Simulation summary

BaIn4Sn3 (P4/mmm, no. 123) by PBE => ρ_calc 6.090 g/cm^3, average nearest-neighbor distance 3.181 Å, a-axis lattice constant 4.851 Å, unit-cell edge length c 11.04 Å, mean distance between the Sn site and its first-shell neighbors 3.143 Å
Ca (P6_3/mmc, no. 194) by PBEsol => ρ_calc 1.636 g/cm^3, average nearest-neighbor distance 3.840 Å, a-axis lattice constant 3.840 Å, unit-cell edge length c 12.74 Å, Ca-site bond length averaged over the 12 nearest neighbours 3.860 Å [lab value: Ca (α fcc, Fm-3m): density 1550 kg/m³ (298 K)]